Computed values

Task: estimate the DFT-HSE06 result for a C3≡Si• dangling bond near the SiO2/4H-SiC(11-20) interface (0.8 Å into the 4H-SiC from interface 2, total charge +1, reaction: Si-H + H in a bond of the channel → bare Si + H2) (remark: one path at one site in one model; an end point may not be fully relaxed; this method missed its lab check).
Answer: energy of the final state relative to the neutral dangling bond alone, H2 in the gas and a hole at the valence edge of 4H-SiC -1.14 eV